Computed values

DFT (LDA) run on In3GaSb4 [Cm], (010) surface, 11.6 Å film finished: ionization potential = 4.70 eV
HSE06@PBE run on berndtite (stannic sulfide) [P-3m1], sheet, 2L finished: ionization potential = 7.29 eV [lab value: SnS2 (P-3m1): ionisation energy 6.44 eV (single crystal, 300 K, slight surface contamination, possible band bending, XPS)]